Computed values

PBE0-D3(BJ)/SMD//B3LYP-D4 predicts that Si–N bond cleavage by aqueous OH⁻ in the silicon nitride cluster model Si(NH2)3-NHSiH3 (1 M etchant, 3 more waters treated explicitly, associative channel) (remark: this method missed its lab check; ωB97M-V's Si-N barriers are far below those from measured etch rates) has an overall free-energy barrier ΔG‡ (25 °C, largest climb from the reactants or any earlier minimum) of 67.7 kJ mol⁻¹ and a per-bond log10 TST rate (rate in s⁻¹) for 1 M etchant at T = 25 °C of 0.9.
LC-ωPBE-D3(BJ)/SMD//B3LYP-D4 gives the aqueous cleavage of the Si-O bond of Si(OSiH3)2(CH3)-OSiH3 (a cluster model of a low-k organosilicate) by water (helped by H2PO4⁻) (3 further explicit waters, etchant at 1 mol/L, associative path) (remark: this method missed its lab check) an overall free-energy barrier ΔG‡ (25 °C, largest climb from the reactants or any earlier minimum) of 81.1 kJ mol⁻¹ and a per-bond log10 TST rate (rate in s⁻¹) for 1 M etchant at T = 25 °C of -1.4.
LC-ωPBE-D3(BJ)/SMD//B3LYP-D4 predicts that the aqueous cleavage of the Si-N bond of SiF3-N(SiH3)2 (a cluster model of silicon nitride) by water (3 further explicit waters, in pure water, associative path) (remark: this method missed its lab check; ωB97M-V's Si-N barriers are far below those from measured etch rates) has an overall free-energy barrier ΔG‡ (25 °C, largest climb from the reactants or any earlier minimum) of 32.8 kJ mol⁻¹ and a log10 of the reaction rate per bond in 1/s from the Eyring equation for pure water at 25 °C of 7.1.
r2SCAN-D4/SMD//B3LYP-D4 predicts that the aqueous cleavage of the Al-O bond of Al(OH)2(H2O)-OSi(OH)3 (a cluster model of a silicate of Al) by NH2OH (by its O) (extra explicit waters: 3, etchant: 1 M, path: new group binds to the metal first) (remark: this method missed its lab check; the metal has fewer neighbors than in many solids, so may react far more easily than its film; the metal may hold too few waters; ωB97M-V's barriers on metals are below measured ones; forms with a further bridge, which can be much lower, were left out) has an overall free-energy barrier ΔG‡ (25 °C, largest climb from the reactants or any earlier minimum) of 45.7 kJ mol⁻¹ and a per-bond log10 TST rate (rate in s⁻¹) for 1 M etchant at T = 25 °C of 4.8.
r2SCAN-D4/SMD//B3LYP-D4 predicts that the aqueous cleavage of the Si-Ge bond of SiHF2-GeH3 (a cluster model of SiGe) by water (3 further explicit waters, in pure water, an alternative to the lowest path found, associative path) (remark: this method missed its lab check; ωB97M-V's barriers for Ge and SiGe are far above those from measured etch rates) has an overall free-energy barrier ΔG‡ (25 °C, largest climb from the reactants or any earlier minimum) of 53.9 kJ mol⁻¹.
ωB97M-V/SMD//B3LYP-D4 gives the aqueous cleavage of the Ge-N bond of Ge(OH)3-NHGe(OH)3 (a cluster model of the oxidised surface of a nitride of Ge) by H2O2 (keeping its O-O bond) (3 further explicit waters, etchant at 1 mol/L, an alternative to the lowest path found, associative path) (remark: this method missed its lab check) an overall free-energy barrier ΔG‡ (25 °C, largest climb from the reactants or any earlier minimum) of 59.5 kJ mol⁻¹.
PBE0-D3(BJ)/SMD//B3LYP-D4 gives the cleavage of the Si-H bond in SiF3-H by aqueous F⁻ (1 M etchant, 3 more waters treated explicitly, associative channel) (remark: this method missed its lab check) an overall free-energy barrier ΔG‡ (25 °C, largest climb from the reactants or any earlier minimum) of 66.2 kJ mol⁻¹ and a per-bond log10 TST rate (rate in s⁻¹) for 1 M etchant at T = 25 °C of 1.2.
PBE0-D3(BJ)/SMD//B3LYP-D4 predicts that the oxidative attack of H2O2 on the Ga–As bond of the Ga(OH)2(H2O)–AsH2 cluster model of GaAs in water (with 4 extra water molecules treated explicitly, 1 mol L⁻¹ etchant, oxidation via a multistep mechanism) (remark: this method missed its lab check; the metal has fewer neighbors than in many solids, so may react far more easily than its film; the metal may hold too few waters; ωB97M-V's barriers on metals are below measured ones) has an overall free-energy barrier ΔG‡ (25 °C, largest climb from the reactants or any earlier minimum) of 90.1 kJ mol⁻¹ and a per-bond log10 TST rate (rate in s⁻¹) for 1 M etchant at T = 25 °C of -3.0.
LC-ωPBE-D3(BJ)/SMD//B3LYP-D4 gives the aqueous oxidation of the Si-Si bond of SiH(OH)-Si on an edge of a ten-atom cage cut from silicon and capped with H, as on a (100) face (a cluster model of silicon) by HO2⁻ (3 further explicit waters, etchant at 1 mol/L, multistep oxidation) (remark: this method missed its lab check) an overall free-energy barrier ΔG‡ (25 °C, largest climb from the reactants or any earlier minimum) of 47.8 kJ mol⁻¹ and a per-bond log10 TST rate (rate in s⁻¹) for 1 M etchant at T = 25 °C of 4.4.
PBE0-D3(BJ)/SMD//B3LYP-D4 gives the oxidation of the Ge–Ge bond in the germanium cluster model GeH(GeH3)2–GeH3 by peracetic acid in aqueous solution (single-step oxidation in 1 M etchant, 3 extra water molecules treated explicitly) (remark: this method missed its lab check; B3LYP-D4 and ωB97M-V disagree, so the saddle may be misplaced; ωB97M-V's barriers for Ge and SiGe are far above those from measured etch rates) an overall free-energy barrier ΔG‡ (25 °C, largest climb from the reactants or any earlier minimum) of 127.8 kJ mol⁻¹ and a per-bond log10 TST rate (rate in s⁻¹) for 1 M etchant at T = 25 °C of -9.6.
ωB97M-V/C-PCM//B3LYP-D4 gives the aqueous cleavage of the Si-O bond of Si(OH)2-O in the ring Si(OH)2O(SiH2O)4 (a cluster model of SiO2) by OH⁻ (1 M etchant, 3 more waters treated explicitly, associative channel) (remark: this method missed its lab check) an overall free-energy barrier ΔG‡ (25 °C, largest climb from the reactants or any earlier minimum) of 56.9 kJ mol⁻¹ and a per-bond log10 TST rate (rate in s⁻¹) for 1 M etchant at T = 25 °C of 2.8.
ωB97M-V/SMD//B3LYP-D4 predicts that the aqueous cleavage of the Sn-O bond of Sn(OH)3-OIn(OH)2(H2O) (a cluster model of an oxide of In, Ga, Zn or Sn, such as IGZO or ITO) by HF with H3O⁺ (3 additional explicit water molecules, 1 M pre-associated etchant, alternative to the lowest pathway found, incoming group binds to the metal first) (remark: this method missed its lab check; the metal has fewer neighbors than in many solids, so may react far more easily than its film; the metal may hold too few waters; ωB97M-V's barriers on metals are below measured ones; forms with a further bridge, which can be much lower, were left out) has an overall free-energy barrier ΔG‡ (25 °C, largest climb from the reactants or any earlier minimum) of 58.6 kJ mol⁻¹.